Computed values

HISS gives O vacancy in the vicinity of the a-SiO2/a-Al2O3 interface (layer: amorphous Al2O3, distance from interface 1: 2.6 Å, bonded atoms: 3 Al) (remark: one site in one model; one charge is only metastable; the glass itself may hold the carrier; the same calculation in HSE06 missed its lab check) an E(0/-1) − EV, with EV of amorphous Al2O3 of 6.83 eV.

DFT-HSE06 predicts that Al2O3/GaN(0001) interface with a nearby nitrogen vacancy (4.1 Å deep in GaN from interface 1, the Ga-polar (0001) face of GaN in contact with Al2O3, 4-fold Ga coordinated) (remark: one site in one model; a metastable level; this method missed its lab check) has an E(+2/+1) − EV, with EV of amorphous Al2O3 of 0.84 eV and an energy from the +2/+1 transition level up to the amorphous Al2O3 CBM of 4.60 eV.